{"compound": "(110)-oriented tetragonal Cs₄CrTe₄ surface", "space_group": "I4̄2m, no. 121", "system": "thickness t = 5.3 Å", "method": "DFT-r2SCAN", "largest atomic spin magnetic moment [μ_B]": 2.856}
{"compound": "monoclinic CsTiTe₂", "space_group": "C2/c, no. 15", "method": "SCAN+rVV10", "largest atomic spin magnetic moment [μ_B]": 0.942}